Calculated properties

hydroxylated (101) face of α-cristobalite SiO₂ with 4.9 OH nm⁻² present as single silanols, band of the O-H stretch of weakly hydrogen-bonded OH bonded to Si (the 2nd highest in wavenumber of 3 such; one mode per cell) at the reacting site after the step Hf-O-H* + TiCl4 → Hf-O-TiCl3* + HCl (earlier: HfCl4 binds at O-H and loses Cl as HCl, then H2O replaces the grafted group's Cl with OH, releasing HCl (three times)), in-plane cell area of 1.6 nm² / r2SCAN+rVV10 (remark: such values missed their lab check in r2SCAN+rVV10; the product may have lower forms) / wave number (harmonic): 3723 cm⁻¹ / harmonic wavenumber ν̃ of the deuterated analogue (D instead of H): 2711 cm⁻¹